{"formula": "a free-standing (100) film of 6 cation layers cut from polar orthorhombic (Pca21) Hf0.5Zr0.5O2", "case": "polar axis c, Hf and Zr in alternate planes, with 2 H2O taken up on each face per 26 Å² cell", "xc": "r2SCAN+rVV10", "remark": "not checked against measurements", "normalised mid-film polar displacement δ/δ_bulk along the bulk displacement direction [%]": 99, "magnitude of the in-plane relative cation–anion displacement in the middle of the slab [Å]": 0.285, "polar shift of the cation sublattice against the anion sublattice at the slab center, toward the positive face [Å]": 0.006}
{"formula": "a free-standing (001) film of 12 cation layers cut from polar orthorhombic (Pca21) HfO2", "case": "polar axis c, 1×2 cell, with 1 × (O²⁻ added on the positive face and O²⁻ taken off on the negative face) per 52 Å² cell", "xc": "r2SCAN+rVV10", "remark": "not checked against measurements", "normalised mid-film polar displacement δ/δ_bulk along the bulk displacement direction [%]": 109, "magnitude of the in-plane relative cation–anion displacement in the middle of the slab [Å]": 0.003, "polar shift of the cation sublattice against the anion sublattice at the slab center, toward the positive face [Å]": 0.312}